Formula & Symmetry & Case & Theory & Remark & Density of states within about 0.4 eV of the Fermi energy [states/eV per atom] \\
\hline
TiReS$_{4}$ & P-3m1 & on the lattice of WReS4 & optB88-vdW & doubtful & 0.562 \\